Computed values

Within hybrid DFT (HSE06), substitutional palladium (PdSi) in diamond cubic silicon (Fd-3m) (total magnetic moment 1 μB for q = +1 and 0 μB for q = 0) (remark: the spin is unsure; the carrier changes its orbital on the way; from an extrapolated curve; such barriers missed their lab check, and real ones can be far lower) is found to have a classical barrier to hole trapping by the defect in charge state 0, from configuration-coordinate curves of 0.06 eV.
Within HISS, ordinary oxygen site in the vicinity of the interface of amorphous HfO2 on amorphous InGa3Zn2O8 (0.7 Å into the amorphous InGa3Zn2O8 from interface 2, total charge +1, reaction: O-H → H on another O, sought towards the channel's middle) (remark: one path at one site in one model; an end point may not be fully relaxed; may include a change elsewhere in the stack; the products have a lower arrangement; not checked against measurements) is found to have an energy of the transition state relative to the final state of 0.29 eV and a ΔE = E_final − E_initial of -0.14 eV.
Within HSE06 on r²SCAN geometries, an O atom (bonded to 3 Ga; 2.53 Å from the defect) at an O vacancy holding one H (charge +1; as H on metal; the missing O was bonded to 1 In, 1 Ga and 1 Zn; nearest metals Zn at 1.9 Å, Ga at 2.0 Å, In at 2.2 Å, Ga at 2.6 Å and Ga at 2.9 Å) in amorphous InGaZnO4 (a-InGaZnO4) (remark: such values missed their lab check; a learned potential made the glass) is found to have a ¹⁷O QCC (C_Q) of 6.63 MHz.
ZrO2:Ca (Pca2₁, 3.12% cation-site substitution, 1.56% of O sites vacant for charge balance) ((001) layer under equibiaxial strain of +1%, one Zr31CaO63 special quasi-random cell, domain-wall-free switching with interchange of spacer and polar sublayers) was studied in DFT (LDA) (remark: the same calculation in r2SCAN+rVV10 missed its lab check; real films switch at far lower fields), where its forward intrinsic coercive field (maximum-slope estimate from the switching path) equals 7.7 MV/cm and its intrinsic coercive field from the maximum slope of the switching path, backward equals 7.0 MV/cm.
A surface O atom (bonded to H and Al, and to Al of the adsorbate; donating 2 H bonds to O; 0.3 Å above the adsorbate-free surface's top heavy atom) beside intact adsorbed AlCl3 on hydroxylated α-Al2O3(0001) surface with 15.3 bridging OH groups per nm² (adsorbate coverage of 0.73 per nm²) was studied in r²SCAN on r²SCAN+rVV10 geometries, where its Q_Bader of O (ground state) equals -1.56 e and its O Bader charge (core-hole state, incl. hole charge) equals -0.95 e.
Within r²SCAN + SOC + Boltzmann transport with a constant mean free path, C14 ZrOs2 (r2SCAN lattice parameters and atomic positions) (remark: the same calculation in r2SCAN missed its lab check) is found to have an ordinary RH (B ∥ a, B → 0, 295 K) of -2.14 ×10⁻¹⁰ m³/C, a low-field ordinary Hall coefficient RH at 295 K for B ∥ c of -2.32 ×10⁻¹⁰ m³/C and an ordinary ⟨RH⟩ (295 K, B → 0, orientation average) of -2.20 ×10⁻¹⁰ m³/C.
Within B3LYP-D4/C-PCM, the first intermediate in the aqueous cleavage of the Si-O bond of Si(OSiH3)2Cl-OSiH3 (a cluster model of SiO2) by HF with H3O⁺ (3 further explicit waters, etchant at 1 mol/L, its parts already together, associative path; at this point: adduct) is found to have a Si–O distance to the leaving group of 1.731 Å, a new Si–F bond length of 1.617 Å and an angle between the newly formed bond and the leaving-group bond of 94 degrees.
The reaction BuCCH → C6H10* (in which the surface's Si-N bond parts; BuCCH = 1-hexyne) on a-Si3N4 surface bearing 4.3 NH2 groups and 4.3 NH groups per nm² (1.16 nm² periodic slab model) was studied in rev-vdW-DF2//r²SCAN+rVV10 (remark: not checked against measurements; its edge-sharing tetrahedra may be unusually reactive; one patch of a glass that a learned potential made; the slab has a lower form), where its ΔE_rxn (separated reactants → adsorbed products) equals -1.66 eV.